CuZr2Si (No. 11) was studied in r2SCAN meta-GGA, where its crystal density equals 6.40 g/cm3, its cohesive energy (E_coh) equals 5.50 eV/atom and its DOS at EF equals 0.924 per eV per atom.
A (111) slab of Ge5Si11 (No. 1) was studied in r2SCAN meta-GGA (remark: may be polar), where its surface formation energy equals 1.45 J/m².
Within r2SCAN meta-GGA, CdAu4Pd4 (No. 139) is found to have a theoretical electronic band gap of 0.00 eV.
TcY3O7 (No. 38) was studied in r2SCAN meta-GGA, where its largest local moment equals 0.99 Bohr magnetons, its spontaneous magnetization equals 0.00 T and its energy gain of the FM state over the most stable alternative spin configuration equals -30 meV per magnetic atom.
monoclinic sodium dodecahydrododecaborate was studied in diffusion Monte Carlo on cohesion (with LDA's fixed nodes), where its DMC cohesive energy equals 4.307 eV/atom.
Within HSE06 hybrid DFT, GaAuSe2 (No. 9) is found to have a theoretical electronic band gap of 1.83 eV.
Within derived from diffusion Monte Carlo on cohesion (with LDA's fixed nodes) and from the RPA on formation and cohesion (on r2SCAN's orbitals), Al2MgSiN4 (No. 31) is found to have a cohesive energy missed by the RPA of 0.21 eV/atom.
ZnTiZrN (No. 63) was studied in r2SCAN meta-GGA, where its compression modulus equals 162 GPa.
AlTaO4 (aluminium tantalate) (No. 12) was studied in r2SCAN meta-GGA, where its compression modulus equals 202 GPa.
Zr2SbP (P63/mmc) was studied in r2SCAN meta-GGA, where its magnetic moment per atom equals 0.00 Bohr magnetons per atom.
PtThP (No. 187) was studied in r2SCAN meta-GGA, where its magnetic moment per atom equals 0.00 Bohr magnetons per atom.
InMg2 (No. 189) was studied in r2SCAN meta-GGA, where its crystal density equals 4.00 g/cm3, its E_hull (compound itself excluded from the hull) equals -7 meV/atom, its cohesive energy (E_coh) equals 2.07 eV/atom and its DOS at EF equals 0.32 per eV per atom.